Calculated properties

h-BN (P63/mmc), Al substituting for B complexed with Al substituting for B (AlB–AlB), at the measured lattice, charge +1, spin 1/2, about C2 symmetry, nucleus: B with 3 N at 1.41 to 1.43 Å, 1.41 Å from the atom with the most spin
functional: DD-PBE0 on HSE06 geometries
isotropic ¹¹B hyperfine coupling constant: -24.1 MHz
axial part b of the boron-11 hyperfine tensor (where A∥ = a + 2b): 3.38 MHz
¹¹B quadrupolar coupling constant CQ: 3.89 MHz
spin-up minus spin-down electron count in the atom's Voronoi cell: -0.002 electrons